crystal & method & E$_a$ relative to separately adsorbed reactants [eV] \\
\hline
step in which adsorbed RuCl2(CO)3 and adsorbed B react to give adsorbed RuCl(CO)3 and adsorbed BCl on Ru(0001) & RPBE//rev-vdW-DF2 & 0.81 \\